Relaxed structures from a DFT study of interstitial Ti in Ge4SeS3 (P-1)

They can include metastable forms and reference structures, such as a clean host or a free molecule. Learned potentials proposed many of the starting structures, and made any amorphous part.

A periodic cell (Ge72S54Se18Ti, charge +2), relaxed in r2SCAN+rVV10 with forces of up to 0.17 eV/Å left:
145
Lattice="6.8548 8.5378 -10.6638 6.9353 8.5062 10.6651 10.3842 -8.4173 -10.6642" pbc="T T T"
S 15.321 -2.063 -17.573
Ge 14.574 1.19 -17.378
Ge 16.405 1.849 -14.653
Ge 13.149 4.731 -14.67
Ge 14.215 -0.921 -14.618
Ge 18.861 4.87 -14.65
S 16.605 -0.543 -14.36
Se 13.252 2.199 -14.405
Se 18.947 2.289 -14.426
S 15.514 5.085 -14.371
S 21.236 5.152 -14.324
S 10.333 2.189 -12.257
S 16.112 2.258 -12.285
S 12.676 5.015 -12.259
S 18.37 5.093 -12.28
S 11.507 -3.415 -12.235
S 13.781 -0.597 -12.241
Ge 11.393 -0.99 -11.951
Ge 10.329 4.633 -12.012
Ge 15.986 4.689 -12.004
Ge 13.737 1.817 -11.904
Ge 18.297 7.522 -11.948
Ge 12.647 7.398 -11.834
Ge 10.342 6.935 -10.641
Ge 10.363 -7.251 -9.668
Ge 9.32 -1.684 -9.432
Ge 15.095 -1.641 -9.424
Ge 11.631 1.162 -9.386
Ge 17.404 1.183 -9.352
Ge 8.078 3.944 -9.392
Ge 13.891 4.009 -9.429
Ge 19.631 4.036 -9.413
Ge 16.22 6.832 -9.381
Ge 12.847 -4.521 -9.302
Ge 21.941 6.833 -9.319
S 10.471 9.486 -9.204
S 10.436 -4.903 -9.084
S 12.725 -2.08 -9.068
S 9.25 0.724 -9.064
S 15.028 0.774 -9.086
S 11.505 3.595 -9.108
S 17.269 3.597 -9.07
S 13.805 6.436 -9.126
S 19.542 6.441 -9.073
S 16.14 9.254 -9.073
S 21.862 9.279 -9.091
S 7.701 6.263 -8.852
Ti 9.512 7.639 -8.3
Se 7.606 9.083 -7.121
S 7.564 -4.948 -6.997
S 6.397 0.671 -6.962
S 12.155 0.758 -7.028
S 10.968 6.405 -6.979
S 16.679 6.425 -7.003
Se 13.212 9.28 -6.951
Se 9.819 -2.098 -6.943
Se 8.609 3.546 -6.928
Se 14.356 3.628 -6.932
Se 20.109 3.606 -6.921
Se 19.011 9.286 -6.915
Ge 11.084 3.949 -6.751
Ge 13.384 6.78 -6.755
Ge 9.939 -4.616 -6.714
Ge 6.561 -1.731 -6.692
Ge 12.315 -1.653 -6.708
Ge 8.776 1.02 -6.684
Ge 14.526 1.102 -6.716
Ge 5.258 3.918 -6.682
Ge 16.849 4.029 -6.7
Ge 19.068 6.751 -6.693
Ge 15.728 9.666 -6.696
Ge 7.236 6.617 -6.404
Ge 9.814 9.927 -5.957
Ge 8.558 -1.026 -3.98
Ge 14.251 -0.974 -3.958
Ge 5.096 1.832 -3.963
Ge 10.906 1.889 -3.988
Ge 13.094 4.654 -3.958
Ge 15.442 7.565 -3.952
Ge 17.681 10.296 -3.975
Ge 16.626 1.936 -3.924
Ge 7.292 4.587 -3.928
Ge 18.84 4.689 -3.944
Ge 9.684 7.52 -3.924
Ge 11.927 10.281 -3.9
Ge 14.241 13.246 -3.928
Se 11.077 -0.643 -3.803
S 13.265 2.254 -3.662
Se 4.024 4.98 -3.709
Se 9.799 5.011 -3.74
Se 15.591 5.043 -3.717
S 17.813 7.903 -3.663
Se 14.396 10.711 -3.719
Se 5.233 -0.699 -3.644
S 7.463 2.193 -3.649
S 18.996 2.278 -3.632
S 12.052 7.899 -3.639
S 16.652 13.57 -3.64
S 2.163 -0.585 -1.632
S 8.326 -0.648 -1.623
S 13.865 -0.591 -1.585
S 4.596 2.194 -1.604
S 10.414 2.21 -1.612
S 6.897 5.041 -1.576
S 12.68 5.059 -1.588
S 9.17 7.848 -1.585
S 14.953 7.887 -1.574
S 11.477 10.706 -1.574
S 13.72 13.558 -1.56
S 16.128 2.248 -1.538
Ge 8.057 1.721 -1.301
Ge 13.716 1.824 -1.289
Ge 2.219 1.916 -1.284
Ge 6.763 7.453 -1.318
Ge 12.573 7.469 -1.267
Ge 11.321 13.14 -1.296
Ge 13.525 15.949 -1.251
Ge 4.527 4.607 -1.223
Ge 10.31 4.609 -1.241
Ge 16.067 4.68 -1.215
Ge 9.137 10.231 -1.207
Ge 14.893 10.287 -1.213
Ge 11.662 1.142 1.248
Ge 6 1.169 1.212
Ge 8.26 3.954 1.312
Ge 13.987 3.97 1.304
Ge 10.504 6.777 1.269
Ge 12.814 9.584 1.345
S 5.876 3.56 1.584
S 11.605 3.558 1.591
S 8.127 6.369 1.585
S 13.878 6.387 1.596
S 10.422 9.192 1.58
S 12.653 11.992 1.616
S 8.75 3.53 3.677
Se 5.218 6.39 3.733
S 7.546 9.169 3.662
S 2.967 3.607 3.769
Se 10.986 6.394 3.763
Ge 7.711 6.772 3.939
Ge 9.913 9.507 3.942
Ge 5.374 3.875 3.961
Ge 11.126 3.859 3.965
Ge 9.719 7.398 6.6
Se 6.388 7.824 6.933

A periodic cell (Ge72S54Se18Ti), relaxed in r2SCAN+rVV10:
145
Lattice="6.8548 8.5378 -10.6638 6.9353 8.5062 10.6651 10.3842 -8.4173 -10.6642" pbc="T T T"
Se 17.833 0.907 -17.674
Ge 14.462 1.126 -17.366
Ge 16.469 1.879 -14.655
Ge 14.2 -0.9 -14.596
Ge 13.097 4.714 -14.631
Ge 18.865 4.771 -14.627
S 16.595 -0.546 -14.433
Se 13.217 2.189 -14.369
S 15.468 5.071 -14.314
S 21.241 5.122 -14.292
Se 14.355 -3.427 -14.177
S 16.085 2.235 -12.267
S 12.609 5.044 -12.252
S 18.374 5.058 -12.25
S 11.44 -3.441 -12.213
S 13.77 -0.586 -12.235
S 10.309 2.225 -12.227
Ge 11.385 -1.006 -11.91
Ge 13.711 1.817 -11.875
Ge 10.237 4.633 -11.92
Ge 15.989 4.652 -11.946
Ge 12.577 7.457 -11.904
Ge 18.31 7.475 -11.883
Ge 10.502 -7.072 -9.479
Ge 15.9 -1.455 -9.47
Ge 9.331 -1.699 -9.382
Ge 17.301 0.934 -9.375
Ge 13.938 3.943 -9.378
Ge 8.118 3.963 -9.427
Ge 19.606 3.994 -9.38
Ge 10.421 6.723 -9.387
Ge 12.884 9.556 -9.381
Ge 11.646 1.129 -9.347
Ge 16.238 6.756 -9.313
Ge 21.901 6.931 -9.336
S 9.904 -4.773 -9.14
Ti 14.254 -3.626 -9.111
S 12.571 -2.116 -9.137
S 9.248 0.743 -9.077
S 14.896 0.821 -9.117
S 11.545 3.559 -9.081
S 17.275 3.57 -9.067
S 8.055 6.402 -9.099
S 13.841 6.375 -9.049
S 19.545 6.405 -9.038
S 16.094 9.177 -9.033
S 10.481 9.253 -9.047
S 21.642 9.264 -9.025
S 6.414 0.656 -6.998
S 12.12 0.721 -6.992
S 5.19 6.342 -7.002
S 10.954 6.38 -7.028
S 16.703 6.355 -6.95
S 7.421 -4.978 -6.886
Se 9.75 -2.038 -6.889
Se 8.599 3.594 -6.938
Se 14.376 3.574 -6.886
Se 13.206 9.206 -6.893
Ge 9.827 -4.6 -6.78
Ge 12.274 -1.707 -6.789
Ge 14.5 1.042 -6.756
Se 18.868 9.266 -6.833
Ge 6.609 -1.762 -6.714
Ge 8.785 1.053 -6.715
Ge 5.355 3.937 -6.742
Ge 16.901 3.942 -6.739
Ge 11.102 3.969 -6.725
Ge 13.336 6.676 -6.696
Ge 19.066 6.738 -6.673
Ge 7.553 6.78 -6.736
Ge 15.753 9.543 -6.661
Ge 9.948 9.668 -6.653
Ge 5.195 1.803 -4.126
Ge 8.489 -1.069 -3.958
Ge 10.869 1.855 -3.982
Ge 7.294 4.577 -3.989
Ge 13.059 4.62 -3.963
Ge 9.632 7.545 -3.956
Ge 14.227 -1.016 -3.932
Ge 16.567 1.9 -3.947
Ge 18.798 4.728 -3.885
Ge 15.411 7.568 -3.942
Ge 11.867 10.312 -3.889
Ge 17.652 10.312 -3.937
Ge 14.23 13.235 -3.877
Se 8.61 10.656 -3.753
Se 5.229 -0.707 -3.736
Se 10.994 -0.667 -3.72
S 7.529 2.173 -3.721
Se 9.778 5.013 -3.727
Se 15.556 5.04 -3.736
Se 14.373 10.706 -3.679
S 13.236 2.219 -3.649
S 18.986 2.294 -3.644
S 12.001 7.907 -3.646
S 17.78 7.911 -3.613
S 16.608 13.587 -3.601
S 4.734 2.137 -1.718
S 8.09 -0.651 -1.589
S 2.315 -0.607 -1.574
S 13.834 -0.614 -1.563
S 10.372 2.175 -1.609
S 16.106 2.236 -1.599
S 6.887 4.996 -1.589
S 12.642 5.047 -1.598
S 9.11 7.834 -1.596
S 14.919 7.882 -1.576
Ge 2.434 1.722 -1.5
S 11.44 10.698 -1.546
S 13.737 13.575 -1.528
Ge 6.729 7.455 -1.431
Ge 7.993 1.77 -1.332
Ge 13.712 1.815 -1.269
Ge 12.536 7.463 -1.289
Ge 11.337 13.138 -1.252
Ge 10.294 4.586 -1.249
Ge 16 4.658 -1.24
Ge 9.05 10.27 -1.237
Ge 14.868 10.293 -1.199
Ge 13.643 16.012 -1.196
Ge 4.603 4.498 -1.13
Ge 2.327 2.678 0.889
Ge 11.638 1.128 1.318
Ge 10.653 6.714 1.303
Ge 12.82 9.59 1.308
Ge 8.53 3.777 1.391
Ge 14.146 3.859 1.371
S 5.985 3.437 1.646
S 11.499 3.522 1.632
S 8.315 6.151 1.63
S 13.914 6.316 1.591
S 10.442 9.146 1.581
S 12.686 12.015 1.573
S 7.573 9.025 3.633
S 3.175 3.537 3.66
Se 5.234 6.242 3.674
S 8.752 3.415 3.763
Se 11.023 6.356 3.792
Se 9.78 12.011 3.769
Ge 9.942 9.474 3.925
Ge 11.154 3.799 3.982
Ge 7.797 6.649 3.969
Ge 5.497 3.734 4.103
Ge 9.653 7.427 6.697
Se 6.361 7.804 6.945

A periodic cell (Ge72S54Se18Ti, charge -2, atomic moments summing to 1.3 μB), relaxed in r2SCAN+rVV10:
145
Lattice="6.8548 8.5378 -10.6638 6.9353 8.5062 10.6651 10.3842 -8.4173 -10.6642" pbc="T T T"
S 15.229 -1.965 -17.723
Se 17.787 0.989 -17.664
Ge 14.532 1.22 -17.495
Ge 16.503 4.057 -16.241
Ti 16.171 -0.397 -16.095
Ge 13.889 -0.941 -14.796
Ge 16.385 1.9 -14.811
Ge 12.949 4.739 -14.64
Ge 18.881 4.717 -14.597
Se 13.147 2.225 -14.411
S 15.373 5.162 -14.358
S 21.233 5.147 -14.334
S 16.065 2.224 -12.457
S 13.773 -0.564 -12.391
S 11.541 -3.363 -12.268
S 12.575 5.055 -12.261
S 18.345 5.059 -12.251
S 10.271 2.294 -12.222
Ge 11.395 -0.943 -11.952
Ge 13.711 1.803 -11.958
Ge 15.995 4.597 -11.953
Ge 10.172 4.698 -11.934
Ge 12.557 7.461 -11.888
Ge 18.285 7.504 -11.908
Ge 10.453 -7.137 -9.582
Ge 19.666 4.039 -9.466
Ge 12.739 -4.466 -9.406
Ge 9.326 -1.571 -9.386
Ge 15.038 -1.648 -9.425
Ge 17.435 1.147 -9.361
Ge 11.63 1.217 -9.399
Ge 13.927 4.021 -9.414
Ge 10.449 6.857 -9.356
Ge 21.936 6.938 -9.437
Ge 8.127 4.092 -9.333
Ge 16.326 6.793 -9.309
S 19.557 6.449 -9.191
S 21.847 9.389 -9.155
S 10.43 -4.84 -9.11
S 12.662 -2.025 -9.104
S 15.042 0.776 -9.109
S 9.236 0.892 -9.114
S 11.547 3.626 -9.098
S 17.287 3.571 -9.109
S 13.913 6.43 -9.099
S 8.063 6.504 -8.959
S 16.187 9.224 -9.041
S 10.346 9.258 -9.018
Se 9.706 -1.843 -6.951
S 6.445 0.724 -6.966
S 12.175 0.794 -7.037
Se 20.126 3.639 -6.953
S 11.1 6.386 -7.021
S 16.794 6.39 -6.972
Se 15.56 -2.019 -6.938
Se 14.396 3.624 -6.927
Se 8.627 3.679 -6.896
Se 13.243 9.249 -6.908
Se 19.044 9.228 -6.9
S 7.525 -4.995 -6.792
Ge 6.561 -1.671 -6.689
Ge 12.175 -1.618 -6.732
Ge 8.85 1.071 -6.719
Ge 14.529 1.096 -6.736
Ge 11.144 4.008 -6.714
Ge 16.903 4.01 -6.712
Ge 5.289 4.096 -6.659
Ge 13.455 6.708 -6.728
Ge 19.287 6.694 -6.687
Ge 15.736 9.657 -6.678
Ge 8.065 6.998 -6.574
Ge 9.933 9.704 -6.627
Ge 14.213 -0.978 -3.988
Ge 8.423 -0.891 -3.973
Ge 5.176 1.851 -3.951
Ge 16.609 1.965 -3.973
Ge 18.902 4.731 -3.969
Ge 10.831 1.926 -3.937
Ge 7.279 4.705 -3.875
Ge 13.091 4.708 -3.916
Ge 9.58 7.541 -3.88
Ge 15.332 7.631 -3.881
Ge 11.878 10.263 -3.942
Ge 17.549 10.369 -3.928
Ge 14.209 13.252 -3.94
Se 16.72 -0.577 -3.764
Se 5.18 -0.684 -3.711
Se 10.947 -0.62 -3.744
S 13.216 2.286 -3.663
S 18.974 2.295 -3.66
Se 4.066 5.003 -3.745
Se 9.828 5.011 -3.726
Se 15.581 5.103 -3.666
Se 8.568 10.615 -3.748
Se 14.368 10.732 -3.708
S 7.521 2.083 -3.603
S 6.947 7.254 -3.595
S 12.093 7.903 -3.609
S 17.684 8.006 -3.627
S 16.583 13.616 -3.638
S 8.088 -0.715 -1.583
S 2.257 -0.623 -1.57
S 13.808 -0.563 -1.613
S 4.567 2.166 -1.591
S 10.371 2.201 -1.555
S 16.12 2.249 -1.6
S 11.449 10.74 -1.576
S 13.724 13.579 -1.572
S 12.674 5.085 -1.546
S 14.923 7.946 -1.506
S 6.969 4.852 -1.447
S 9.294 7.834 -1.429
Ge 7.969 1.744 -1.29
Ge 2.173 1.799 -1.313
Ge 13.712 1.871 -1.32
Ge 12.534 7.525 -1.275
Ge 11.344 13.154 -1.298
Ge 13.657 16.005 -1.258
Ge 4.551 4.569 -1.219
Ge 10.301 4.628 -1.241
Ge 16.128 4.665 -1.151
Ge 6.895 7.313 -1.224
Ge 9.086 10.245 -1.232
Ge 14.83 10.356 -1.195
Ge 5.868 1.132 1.272
Ge 11.699 1.138 1.265
Ge 8.234 3.919 1.317
Ge 10.503 6.803 1.262
Ge 14.108 4 1.445
Ge 12.83 9.698 1.355
S 5.842 3.533 1.614
S 11.684 3.545 1.635
S 8.109 6.349 1.603
S 13.875 6.407 1.624
S 10.449 9.23 1.623
S 12.68 12.129 1.635
S 8.754 3.515 3.683
S 2.955 3.564 3.656
S 7.561 9.165 3.661
Se 10.975 6.412 3.761
Ge 5.302 3.871 3.975
Ge 11.125 3.883 3.987
Ge 7.679 6.765 3.964
Ge 9.934 9.536 3.975
Ge 9.606 7.478 6.728

A periodic cell (Ge72S54Se18Ti, charge -1, atomic moments summing to 0.8 μB), relaxed in r2SCAN+rVV10:
145
Lattice="6.8548 8.5378 -10.6638 6.9353 8.5062 10.6651 10.3842 -8.4173 -10.6642" pbc="T T T"
Se 17.79 0.956 -17.752
Ge 14.586 1.213 -17.431
Ge 14.288 -0.879 -14.64
Ge 16.503 1.788 -14.64
Ge 13.067 4.792 -14.607
Ge 18.919 4.781 -14.62
Se 13.186 2.275 -14.391
Se 14.314 -3.384 -14.279
S 16.668 -0.617 -14.303
S 15.444 5.111 -14.309
S 21.299 5.099 -14.28
S 13.749 -0.519 -12.289
S 10.216 2.346 -12.266
S 16.097 2.252 -12.269
S 18.371 5.068 -12.257
S 11.268 -3.178 -12.227
S 12.569 5.109 -12.24
Ge 11.326 -0.718 -12.013
Ge 10.167 4.734 -11.98
Ge 15.99 4.664 -11.968
Ge 13.724 1.876 -11.918
Ge 12.509 7.505 -11.873
Ge 18.269 7.474 -11.9
Ge 12.772 -3.934 -10.486
Ge 15.116 -1.566 -9.392
Ge 11.61 1.186 -9.373
Ge 8.126 3.989 -9.395
Ge 13.892 4.019 -9.421
Ge 19.706 4.002 -9.372
Ge 10.393 6.827 -9.405
Ge 16.214 6.829 -9.371
Ge 21.957 6.832 -9.352
Ti 11.891 -6.045 -9.255
Ge 9.327 -1.691 -9.333
Ge 17.452 1.161 -9.323
S 12.723 -1.913 -9.238
S 21.786 9.241 -9.206
S 9.246 0.787 -9.053
S 15.065 0.824 -9.061
S 11.523 3.602 -9.075
S 17.33 3.575 -9.069
S 8.014 6.415 -9.118
S 13.832 6.429 -9.086
S 19.586 6.408 -9.067
S 16.089 9.24 -9.088
S 10.067 -4.606 -8.99
S 10.311 9.23 -8.938
S 6.397 0.697 -6.969
S 12.192 0.7 -7.022
S 5.187 6.396 -6.987
S 10.96 6.399 -7.042
S 16.738 6.396 -7.005
Se 13.178 9.277 -6.996
Se 18.998 9.274 -6.951
S 7.405 -4.929 -6.912
Se 15.51 -2.03 -6.902
Se 14.386 3.625 -6.932
Se 8.595 3.652 -6.919
Se 9.739 -1.943 -6.846
Ge 12.283 -1.728 -6.793
Ge 7.561 6.859 -6.752
Ge 9.813 -4.519 -6.675
Ge 6.531 -1.711 -6.691
Ge 8.781 1.094 -6.702
Ge 14.54 1.09 -6.694
Ge 5.369 3.989 -6.68
Ge 11.111 4.012 -6.713
Ge 16.89 4.001 -6.711
Ge 13.325 6.761 -6.72
Ge 19.109 6.762 -6.705
Ge 15.668 9.652 -6.72
Ge 9.783 9.734 -6.416
Ge 10.749 1.896 -3.966
Ge 13.069 4.657 -3.97
Ge 9.724 7.51 -4.009
Ge 15.405 7.549 -4.002
Ge 11.918 10.221 -4.009
Ge 17.608 10.423 -3.971
Ge 8.423 -1.028 -3.936
Ge 14.247 -1.047 -3.939
Ge 5.008 1.934 -3.913
Ge 16.541 1.94 -3.852
Ge 7.4 4.627 -3.927
Ge 18.78 4.736 -3.91
Se 9.947 4.982 -3.876
Se 14.443 10.536 -3.879
Ge 14.25 13.111 -3.935
Se 15.619 4.98 -3.785
Se 5.111 -0.592 -3.685
Se 10.919 -0.627 -3.712
S 7.389 2.203 -3.678
S 13.127 2.228 -3.698
S 12.081 7.844 -3.714
S 17.791 8.017 -3.709
Se 8.618 10.658 -3.746
S 16.609 13.646 -3.666
Se 16.703 -0.56 -3.558
S 18.897 2.36 -3.396
S 15.018 7.753 -1.66
S 8.017 -0.617 -1.572
S 13.766 -0.6 -1.592
S 10.229 2.257 -1.597
S 7.466 4.921 -1.569
S 12.765 4.994 -1.627
S 9.259 7.849 -1.617
S 11.486 10.596 -1.614
S 13.968 12.961 -1.575
S 2.213 -0.606 -1.489
S 4.541 2.307 -1.507
S 15.863 2.387 -1.532
Ge 7.877 1.817 -1.315
Ge 13.479 1.817 -1.327
Ge 10.112 4.696 -1.326
Ge 6.927 7.252 -1.284
Ge 12.67 7.377 -1.333
Ge 9.136 10.221 -1.257
Ge 14.738 10.488 -1.329
Ge 11.571 12.989 -1.264
Ge 2.278 1.739 -1.166
Ge 15.697 4.999 -1.247
Ge 4.564 4.802 -1.142
Ge 13.604 15.845 -1.077
Ge 16.925 1.095 0.206
Ge 5.803 1.187 1.172
Ge 11.6 1.163 1.227
Ge 8.175 3.94 1.321
Ge 10.495 6.776 1.277
Ge 12.831 9.593 1.332
Ge 13.979 3.932 1.386
S 5.761 3.59 1.547
S 11.53 3.558 1.601
S 8.096 6.361 1.618
S 13.872 6.373 1.609
S 10.428 9.204 1.611
S 12.69 12.032 1.618
S 2.802 3.441 3.511
S 8.65 3.523 3.671
S 7.569 9.156 3.708
Se 10.948 6.4 3.767
Se 9.792 12.047 3.791
Ge 5.151 3.821 3.894
Ge 11.049 3.854 3.951
Ge 7.655 6.742 3.985
Ge 9.953 9.504 3.971
Ge 9.54 7.508 6.762

A periodic cell (Ge72S54Se18Ti, charge +1, atomic moments summing to 0.8 μB), relaxed in r2SCAN+rVV10:
145
Lattice="6.8548 8.5378 -10.6638 6.9353 8.5062 10.6651 10.3842 -8.4173 -10.6642" pbc="T T T"
Ge 14.54 1.25 -17.402
Ge 14.554 -1.167 -15.519
Ge 13.108 4.654 -14.664
Ge 16.469 1.76 -14.567
Ge 18.845 4.758 -14.645
Se 13.254 2.145 -14.355
S 15.484 5.023 -14.365
S 21.218 5.161 -14.362
S 16.573 -0.672 -14.303
Ti 15.644 -1.844 -12.353
S 12.592 5.009 -12.296
S 18.358 5.116 -12.282
S 11.512 -3.427 -12.225
S 13.671 -0.529 -12.228
S 10.317 2.224 -12.246
S 16.123 2.213 -12.209
Ge 10.205 4.639 -11.988
Ge 15.98 4.661 -11.996
Ge 11.314 -1.034 -11.925
Ge 12.558 7.403 -11.922
Ge 18.275 7.54 -11.941
Ge 13.738 1.86 -11.841
Ge 14.982 -1.528 -9.461
Ge 10.504 -7.352 -9.411
Ge 9.298 -1.65 -9.431
Ge 11.628 1.167 -9.375
Ge 17.482 1.315 -9.412
Ge 8.116 3.976 -9.391
Ge 13.899 3.994 -9.396
Ge 19.461 4.195 -9.445
Ge 21.943 6.934 -9.401
Ge 12.75 9.472 -9.405
Ge 12.816 -4.53 -9.348
Ge 16.315 6.733 -9.309
Ge 10.452 6.758 -9.345
S 10.453 -4.928 -9.079
S 12.693 -2.098 -9.098
S 9.25 0.752 -9.067
S 15.065 0.815 -9.104
S 11.503 3.572 -9.07
S 17.074 4.165 -9.117
S 13.889 6.391 -9.068
S 19.598 6.596 -9.053
S 10.355 9.173 -9.057
S 21.898 9.322 -9.092
S 16.091 9.376 -9.069
S 8.059 6.386 -9.046
S 7.574 -4.905 -7.008
S 6.389 0.72 -6.997
S 12.196 0.724 -7.021
Se 20.068 3.674 -6.963
S 5.246 6.332 -6.98
S 10.992 6.365 -6.99
Se 9.813 -2.069 -6.944
Se 8.595 3.588 -6.906
Se 14.355 3.636 -6.903
S 16.677 6.611 -6.885
Se 7.452 9.223 -6.913
Se 13.223 9.256 -6.919
Se 18.981 9.396 -6.922
Ge 9.953 -4.587 -6.694
Ge 6.511 -1.675 -6.69
Ge 12.312 -1.664 -6.694
Ge 8.76 1.062 -6.691
Ge 14.564 1.112 -6.706
Ge 5.269 3.875 -6.709
Ge 11.118 3.965 -6.699
Ge 16.856 4.171 -6.745
Ge 7.669 6.699 -6.677
Ge 13.376 6.722 -6.699
Ge 19.064 6.887 -6.682
Ge 9.964 9.596 -6.69
Ge 15.744 9.701 -6.728
Ge 8.461 -1.101 -3.987
Ge 14.21 -0.97 -3.966
Ge 5.089 1.808 -4
Ge 10.831 1.891 -3.975
Ge 16.613 1.955 -3.98
Ge 13.069 4.664 -3.958
Ge 15.431 7.574 -3.966
Ge 14.232 13.211 -3.971
Ge 7.268 4.47 -3.906
Ge 18.912 4.736 -3.922
Ge 9.539 7.531 -3.856
Ge 11.858 10.322 -3.946
Ge 17.677 10.309 -3.943
Se 10.966 -0.645 -3.775
Se 16.725 -0.594 -3.789
Se 5.172 -0.715 -3.748
S 7.474 2.067 -3.701
S 13.205 2.257 -3.677
S 18.995 2.302 -3.669
Se 4.111 5.038 -3.656
Se 9.769 5.008 -3.702
Se 15.582 5.044 -3.729
Se 8.608 10.639 -3.733
Se 14.377 10.689 -3.741
S 16.602 13.567 -3.682
S 11.935 7.928 -3.635
S 17.797 7.917 -3.635
S 2.236 -0.672 -1.605
S 8.08 -0.723 -1.616
S 13.814 -0.574 -1.598
S 4.534 1.97 -1.566
S 10.345 2.181 -1.598
S 16.114 2.225 -1.606
S 12.659 5.069 -1.587
S 14.922 7.892 -1.59
S 11.497 10.781 -1.582
S 13.74 13.555 -1.609
S 6.947 4.731 -1.512
S 9.261 7.962 -1.424
Ge 2.116 1.73 -1.325
Ge 7.961 1.691 -1.331
Ge 13.714 1.848 -1.318
Ge 12.542 7.492 -1.289
Ge 14.873 10.306 -1.254
Ge 11.355 13.189 -1.337
Ge 13.654 15.962 -1.308
Ge 10.284 4.6 -1.242
Ge 16.061 4.633 -1.248
Ge 9.135 10.384 -1.236
Ge 4.776 4.105 -0.673
Ge 7.22 7.652 -0.301
Ge 11.576 1.222 1.237
Ge 8.34 3.754 1.235
Ge 10.606 6.854 1.213
Ge 13.965 4.024 1.287
Ge 12.808 9.67 1.298
S 5.881 3.402 1.522
S 8.188 6.276 1.487
S 11.584 3.641 1.603
S 13.862 6.434 1.594
S 10.434 9.251 1.592
S 12.663 12.085 1.598
S 8.69 3.591 3.638
Se 5.203 6.356 3.605
S 7.577 9.073 3.574
S 2.967 3.476 3.657
Se 10.933 6.464 3.723
Ge 5.312 3.853 3.937
Ge 7.715 6.721 3.894
Ge 11.065 3.937 3.976
Ge 9.903 9.556 3.953
Ge 9.603 7.427 6.692

A periodic cell (Ge72S54Se18Ti, charge +3, atomic moments summing to 0.8 μB), relaxed in r2SCAN+rVV10:
145
Lattice="6.8548 8.5378 -10.6638 6.9353 8.5062 10.6651 10.3842 -8.4173 -10.6642" pbc="T T T"
Se 17.869 0.922 -17.755
Ge 14.539 1.225 -17.372
Ge 14.223 -0.849 -14.622
Ge 16.411 1.885 -14.629
Ge 13.061 4.762 -14.633
Ge 18.822 4.858 -14.62
Se 13.208 2.23 -14.408
Se 18.935 2.303 -14.355
Se 14.364 -3.416 -14.344
S 16.6 -0.514 -14.329
S 15.435 5.117 -14.345
S 21.199 5.157 -14.306
S 13.755 -0.529 -12.267
S 16.081 2.295 -12.263
S 18.331 5.084 -12.261
S 10.311 2.231 -12.243
S 12.6 5.045 -12.245
S 11.449 -3.311 -12.129
Ge 15.941 4.713 -11.982
Ge 11.365 -0.779 -11.94
Ge 13.71 1.893 -11.915
Ge 10.221 4.645 -11.927
Ge 18.238 7.489 -11.908
Ge 12.571 7.447 -11.847
Ge 12.865 -3.948 -10.274
Ge 9.948 -7.209 -10.082
Ge 9.259 -1.621 -9.402
Ge 15.218 -1.546 -9.388
Ge 11.615 1.185 -9.351
Ge 8.112 3.985 -9.383
Ge 13.895 4.015 -9.364
Ge 10.459 6.71 -9.352
Ge 17.453 1.213 -9.263
Ge 19.668 4.011 -9.309
Ge 16.209 6.831 -9.318
Ge 21.966 6.779 -9.333
S 10.179 -4.85 -9.216
S 12.8 -1.895 -9.246
S 21.719 9.222 -9.152
S 8.063 6.41 -9.089
S 10.464 9.121 -9.084
S 9.226 0.786 -9.045
S 15.078 0.823 -9.03
S 11.516 3.58 -9.027
S 17.295 3.616 -9.005
S 13.821 6.429 -9.047
S 19.596 6.414 -9.031
S 16.08 9.254 -9.036
S 7.446 -4.925 -6.991
Se 9.786 -2.058 -6.957
S 12.186 0.668 -7.004
S 5.219 6.395 -6.991
S 10.956 6.387 -6.979
S 16.728 6.423 -6.953
Se 15.526 -2.049 -6.916
S 6.367 0.725 -6.948
Se 8.588 3.626 -6.889
Se 14.359 3.622 -6.87
Se 13.145 9.284 -6.931
Se 18.974 9.291 -6.914
Ge 9.836 -4.607 -6.809
Ge 12.302 -1.75 -6.771
Ge 7.615 6.802 -6.751
Ge 6.505 -1.685 -6.669
Ge 8.745 1.094 -6.665
Ge 14.537 1.087 -6.665
Ge 5.373 3.983 -6.687
Ge 11.101 4.001 -6.656
Ge 16.858 4.029 -6.653
Ge 13.324 6.761 -6.684
Ge 19.102 6.771 -6.669
Ge 15.636 9.68 -6.668
Ge 9.671 9.832 -5.939
Ge 8.446 -1.017 -3.957
Ge 5.092 1.829 -4.019
Ge 10.828 1.892 -3.967
Ge 7.268 4.62 -3.954
Ge 17.63 10.335 -3.961
Ge 14.192 -0.977 -3.933
Ge 16.635 1.9 -3.874
Ge 18.824 4.64 -3.88
Ge 13.078 4.66 -3.909
Ge 9.641 7.536 -3.884
Ge 15.401 7.549 -3.927
Ge 11.881 10.309 -3.868
Ge 14.22 13.25 -3.935
Se 5.201 -0.671 -3.683
Se 10.957 -0.636 -3.743
Se 16.723 -0.598 -3.669
Se 9.76 5.025 -3.673
Se 14.368 10.722 -3.698
S 7.43 2.23 -3.64
S 13.206 2.249 -3.636
Se 15.581 5.036 -3.58
S 12.005 7.909 -3.608
S 17.782 7.922 -3.637
S 16.589 13.594 -3.625
S 18.975 2.274 -3.396
S 8.072 -0.631 -1.572
S 13.761 -0.587 -1.574
S 4.618 2.177 -1.568
S 10.345 2.196 -1.583
S 14.908 7.91 -1.561
S 2.287 -0.686 -1.537
S 15.962 2.274 -1.464
S 6.8 5.067 -1.519
S 12.628 5.069 -1.542
S 9.123 7.862 -1.536
S 11.464 10.728 -1.521
S 13.709 13.58 -1.537
Ge 7.968 1.782 -1.261
Ge 13.491 1.804 -1.266
Ge 4.535 4.547 -1.319
Ge 6.708 7.542 -1.287
Ge 11.298 13.164 -1.272
Ge 2.342 1.633 -1.158
Ge 10.27 4.605 -1.174
Ge 12.522 7.498 -1.249
Ge 14.869 10.317 -1.198
Ge 13.691 15.946 -1.223
Ge 9.127 10.251 -1.129
Ge 15.941 4.728 -1.023
Ge 5.937 1.128 1.223
Ge 11.574 1.159 1.267
Ge 8.157 3.965 1.332
Ge 13.871 4.004 1.334
Ge 10.453 6.807 1.294
Ge 12.793 9.64 1.354
Ti 1.869 2.168 1.61
S 5.75 3.54 1.568
S 11.494 3.579 1.617
S 8.071 6.39 1.619
S 13.824 6.43 1.62
S 10.402 9.229 1.628
S 12.665 12.065 1.622
S 2.816 3.403 3.546
S 8.633 3.549 3.693
S 7.56 9.175 3.75
Se 10.926 6.418 3.784
Se 9.783 12.057 3.837
Ge 5.211 3.803 3.9
Ge 11.014 3.884 3.993
Ge 7.671 6.748 3.984
Ge 9.94 9.519 4
Ge 9.643 7.441 6.691
